DFT results

Mg₄HgCdS₂Te₃Se in Cm, no. 8, superlattice with 2/2 periodicity
functional: r2SCAN
hole eff. mass (directional harmonic avg.): 0.334 m₀

LiHg₂InS₄ (lithium mercury indium sulfide) in I4̄, no. 82
functional: PBEsol
hole eff. mass (directional harmonic avg.): 0.343 m₀

RhBiS in P213
functional: vdW-DF2
hole eff. mass (directional harmonic avg.): 0.395 m₀

ZrRb₂I₃Br₃ in R3m, no. 160, superlattice with 1/1 periodicity
functional: LDA
hole eff. mass (directional harmonic avg.): 0.534 m₀